Simulation summary

Task: estimate the transition-state theory on optB88-vdW//r2SCAN+rVV10 result for tris(dimethylamino)silane adsorbed on a full inhibitor layer of (dimethylamino)trimethylsilane (bound by SiMe3(NMe2) + H* → SiC3H9* + C2H7N; 0.7 per nm²) on methylated a-SiO2 slab modeling SiOCH, bearing 2.8 Si-CH3 groups and 1.4 OH groups per nm² (1.45 nm² supercell) (remark: not checked against measurements; one patch of a glass that a learned potential made; the slab may have a lower form; with estimated vibrations).
Answer: Ea(molecular desorption, 250 °C) in the Arrhenius rate law 0.92 eV, 150 °C rate constant for desorption as the intact molecule, as log10(k/s⁻¹) 7.4, 250 °C rate constant for desorption as the intact molecule, as log10(k/s⁻¹) 9.5 and 350 °C rate constant for desorption as the intact molecule, as log10(k/s⁻¹) 10.9

Task: estimate the transition-state theory on r2SCAN+rVV10 result for tris(methylcyclopentadienyl)yttrium adsorbed on a full inhibitor layer of aniline (bound by aniline → C6H6N* + ½ H2; 2.7 per nm²), less one molecule per cell, on bare W(110) (1.48 nm² cell) (remark: not checked against measurements; with estimated vibrations).
Answer: Ea(molecular desorption, 250 °C) in the Arrhenius rate law 1.80 eV, log10 of the frequency factor for molecular desorption in s⁻¹ at 250 °C 19.9, 150 °C rate constant for desorption as the intact molecule, as log10(k/s⁻¹) -1.6, 250 °C rate constant for desorption as the intact molecule, as log10(k/s⁻¹) 2.5 and 350 °C rate constant for desorption as the intact molecule, as log10(k/s⁻¹) 5.3

Q: What does transition-state theory on r2SCAN+rVV10 give for tetrakis(dimethylamido)hafnium adsorbed on a full inhibitor layer of CF3C2H4SH (bound by CF3C2H4SH + OH* → C3H4SF3* + H2O; 3.3 per nm²) on a-HfO2 (6.7 OH/nm²) (1.19 nm² supercell) (remark: not checked against measurements; one patch of a glass that a learned potential made; with estimated vibrations)?
A: The Ea(molecular desorption, 250 °C) in the Arrhenius rate law is 0.69 eV, the log10 of the frequency factor for molecular desorption in s⁻¹ at 250 °C is 19.1, the 150 °C rate constant for desorption as the intact molecule, as log10(k/s⁻¹) is 10.9 and the 250 °C rate constant for desorption as the intact molecule, as log10(k/s⁻¹) is 12.5.

Task: estimate the transition-state theory on r2SCAN+rVV10 result for (ethylcyclopentadienyl)(pyrrolyl)ruthenium adsorbed on a full inhibitor layer of acetic acid (bound by AcOH → C2H3O2* + ½ H2; 5.6 per nm²), less one molecule per cell, on bare TiN(100) surface (1.78 nm² supercell) (remark: not checked against measurements; its electronic state is in doubt; with estimated vibrations).
Answer: Ea(molecular desorption, 250 °C) in the Arrhenius rate law 1.39 eV, log10 of the frequency factor for molecular desorption in s⁻¹ at 250 °C 17.9, 150 °C rate constant for desorption as the intact molecule, as log10(k/s⁻¹) 1.3, 250 °C rate constant for desorption as the intact molecule, as log10(k/s⁻¹) 4.5 and 350 °C rate constant for desorption as the intact molecule, as log10(k/s⁻¹) 6.6

Q: What does transition-state theory on rev-vdW-DF2//r2SCAN+rVV10 give for tricarbonyl(trimethylenemethane)ruthenium adsorbed on a full inhibitor layer of (dimethylamino)trimethylsilane (bound by SiMe3(NMe2) → SiC3H9* + C2H6N*; 1.1 per nm²), less one molecule per cell, on Ru(0001) surface covered by a quarter monolayer of oxygen on hcp sites in a (2×2) pattern (1.76 nm² supercell) (remark: not checked against measurements; with estimated vibrations)?
A: The Ea(molecular desorption, 250 °C) in the Arrhenius rate law is 2.53 eV, the 150 °C rate constant for desorption as the intact molecule, as log10(k/s⁻¹) is -9.4, the 250 °C rate constant for desorption as the intact molecule, as log10(k/s⁻¹) is -3.7 and the 350 °C rate constant for desorption as the intact molecule, as log10(k/s⁻¹) is 0.2.

Task: estimate the transition-state theory on rev-vdW-DF2//r2SCAN+rVV10 result for (cyclopentadienyl)tris(dimethylamido)hafnium adsorbed on clean (100) facet of Cu (1.01 nm² supercell) (remark: this method missed its lab check on desorption; crowded by its periodic images; the adsorbed molecule has a nearly broken bond).
Answer: Ea(molecular desorption, 250 °C) in the Arrhenius rate law 1.17 eV, 150 °C rate constant for desorption as the intact molecule, as log10(k/s⁻¹) 5.2, 250 °C rate constant for desorption as the intact molecule, as log10(k/s⁻¹) 7.9, 350 °C rate constant for desorption as the intact molecule, as log10(k/s⁻¹) 9.7 and 450 °C rate constant for desorption as the intact molecule, as log10(k/s⁻¹) 11.0

Task: estimate the transition-state theory on HSE06-D3(BJ)//r2SCAN+rVV10 result for diethylzinc adsorbed on a full inhibitor layer of (dimethylamino)trimethylsilane (bound by SiMe3(NMe2) + H* → SiC3H9* + C2H7N; 2.7 per nm²) on amorphous Al2O3 with 7.2 OH per nm² (1.11 nm² cell) (remark: not checked against measurements; one patch of a glass that a learned potential made; the slab has a lower form; with estimated vibrations).
Answer: Ea(molecular desorption, 250 °C) in the Arrhenius rate law 0.68 eV, 150 °C rate constant for desorption as the intact molecule, as log10(k/s⁻¹) 8.9, 250 °C rate constant for desorption as the intact molecule, as log10(k/s⁻¹) 10.4 and 350 °C rate constant for desorption as the intact molecule, as log10(k/s⁻¹) 11.5

Task: estimate the transition-state theory on optB88-vdW//r2SCAN+rVV10 result for (cyclopentadienyl)indium adsorbed on a full inhibitor layer of (dimethylamino)trimethylsilane (bound by SiMe3(NMe2) → SiC5H14N* + ½ H2; 2.0 per nm²), less one molecule per cell, on clean (110) facet of Mo (1.54 nm² supercell) (remark: not checked against measurements; with estimated vibrations).
Answer: Ea(molecular desorption, 250 °C) in the Arrhenius rate law 2.05 eV, 150 °C rate constant for desorption as the intact molecule, as log10(k/s⁻¹) -6.9, 250 °C rate constant for desorption as the intact molecule, as log10(k/s⁻¹) -2.2 and 350 °C rate constant for desorption as the intact molecule, as log10(k/s⁻¹) 0.9